| Crystal | Symmetry | Case | Theory | Remark | Result |
|---|---|---|---|---|---|
| monoclinic ZrO$_{2}$ (P21/c) alloyed with Al and V at 9.38% and 9.38% of the metal sites, respectively | - | stress-free, Zr$_{26}$Al$_{3}$V$_{3}$O$_{64}$ SQS supercell, one configuration | r²SCAN+rVV10 | - | effective coordination number around Al 5.1; d$_{mean}$(Al), bond length 1.893 angstrom; effective coordination number around Zr 6.3; d$_{mean}$(Zr), bond length 2.121 angstrom; effective coordination number around V 4.4; d$_{mean}$(V), bond length 1.800 angstrom |
| OH-terminated a-MoO$_{3}$ (4.1 OH/nm²) as a model for molybdenum native oxide | - | reaction [C4H9S]* + HfCl4 → Cl* + [C4H9S]HfCl3 at a full inhibitor layer of butanethiol (bound by BuSH + OH* → C4H9S* + H2O; 4.1 per nm²), less one molecule per cell,, 1.46 nm² periodic slab model | rev-vdW-DF2//r²SCAN+rVV10 | not checked against measurements; one patch of a glass that a learned potential made | ΔE$_{rxn}$ (separated reactants → separated products) 0.73 eV |
| NaCl-type Al$_{0.83}$Sc$_{0.17}$N with Y substituting 8.33% of the cations | - | stress-free, Al$_{36}$Sc$_{8}$Y$_{4}$N$_{48}$ SQS supercell, one configuration | DFT-LDA | the same calculation in r2SCAN+rVV10 missed its lab check | energy above the wurtzite phase 127.6 meV per formula unit |
| diamond cubic Si | Fd-3m | Be on Si's site, charge -1, spin 1/2, about C3v symmetry, nucleus: Si with 4 Si at 2.36 Å, 7.6 Å from the atom with the most spin, mean of 3 alike | r²SCAN on HSE06 geometries | probably depends on the cell's size; the isotropic part lacks core polarization | Fermi-contact hyperfine coupling a for silicon-29 -3.03 MHz; ²⁹Si anisotropic hyperfine parameter b (with A∥ = a + 2b) -1.33 MHz |
| low-density amorphous structure of InGaZnO$_{4}$ at 5.53 grams per cubic centimetre | - | Ga atom (bonded to 4 O; 3.95 Å from the defect) at interstitial H (charge +1; as a hydroxyl; nearest metals Zn at 2.4 Å, Ga at 2.5 Å, Ga at 2.5 Å, In at 2.6 Å and In at 3.0 Å) | r2SCAN meta-GGA | such values missed their lab check; a learned potential made the glass | ⁷¹Ga quadrupole coupling C_Q (eQV_zz/h) -18.4 MHz; η$_{Q}$ 0.80 |
| bare Mo(110) | - | C atom (bonded to 2 H and C, and to 3 Mo of the surface) of intact adsorbed (2,4-dimethylpentadienyl)(ethylcyclopentadienyl)ruthenium, coverage 0.89 per nm² | PBEsol ΔSCF on r²SCAN+rVV10 geometries | its lab check passed, but had no case like this; partly dissociated, with a bond stretched by over 18% | binding energy of the C 1s photoemission line (zero at the Fermi level, calibrated using one measured line) 284.51 eV |
| Ru | P63/mmc | free-standing 0.7 nm thick (10-10) film, 6 atomic layers, both faces Ru-terminated and cut 0.78 Å above the next layer, with 8.7 N atoms/nm² adsorbed in an ordered layer on the top face, 300 K, current along [0001] | r2SCAN meta-GGA | not checked against measurements; magnetic here, unlike the bulk, perhaps spuriously; functionals differ widely on its moments | conductance per unit width in the ballistic limit 6.47 G₀/nm; area-normalized ballistic conductance 0.712 ×10¹⁵ S/m²; area-normalized ballistic conductance relative to bulk 0.424; conductivity normalised by its bulk value at the same constant τ 0.166; majority-spin fraction of the ballistic conductance 56 %; ballistic conductance normalized to the clean-film value in the same crystallographic direction 0.629 |
| α-cristobalite SiO$_{2}$(101) slab terminated by single silanols at a coverage of 4.9 nm⁻² | - | reaction O-[C3H9Si]* + MoO2Cl2 → O-MoOCl2(O[C3H9Si])* at a full inhibitor layer of (dimethylamino)trimethylsilane (bound by SiMe3(NMe2) + H* → SiC3H9* + C2H7N; 2.5 per nm²), less one molecule per cell,, 1.63 nm² periodic slab model | HSE06-D3(BJ)//r²SCAN+rVV10 | not checked against measurements | ΔE‡ relative to the separated reactants 1.44 eV; E$_{a}$ from the adsorbed state 2.28 eV; energy of the adsorbed products relative to the separated reactants -0.56 eV |
| Co(CH$_{2}$CHCH$_{2}$)(CO) adsorbed on the Co/Si termination of CoSi$_{2}$(110) | - | - | RPBE//rev-vdW-DF2 | the same calculation in rev-vdW-DF2 missed its lab check | energy of formation from Co(s), CH$_{4}$(g), H$_{2}$O(g) and H$_{2}$(g) 4.78 eV |
| polar orthorhombic (Pca21) ZrO2 with Sn on 18.8% of the cation sites | - | stress-free, one quasi-random Zr26Sn6O64 cell, uniform polarization reversal through the tetragonal structure | r²SCAN+rVV10 | not checked against measurements | energy barrier to polarisation reversal, ΔE$_{b}$ 35.6 meV per formula unit; energy difference between the reversed and initial states at fixed dopant positions 1.5 meV per formula unit; ferroelectric polarization P$_{s}$ along c, half of the total reversal 2P_s 44.7 μC cm⁻² |
| the gas-phase reaction MoO2(Me-amd)2 + H2 → MoO2H(Me-amd) + HMe-amd | - | Me-amd: N,N'-dimethylacetamidinato | PBE0-D3(BJ) | not checked against measurements | enthalpy of reaction at 298 K 60.5 kJ/mol; ΔrS(298 K, 1 bar) 76 J/(mol K) |
| reaction SiHOC(CH3)(CHC(CH3)(O))* → acac* + SiH* on Ni/Si-terminated NiSi(010) (axes b < a < c) | - | acac: acetylacetonate | harmonic transition-state theory on rev-vdW-DF2 | this method missed its lab check on barriers | log10(k$_{f}$/s⁻¹) at 200 °C 12.2; log10(k$_{f}$/s⁻¹) at 300 °C 12.3; log10(k$_{f}$/s⁻¹) at 400 °C 12.3; log10 of the backward rate constant in site⁻¹ s⁻¹ at 300 °C and unit coverages 6.7 |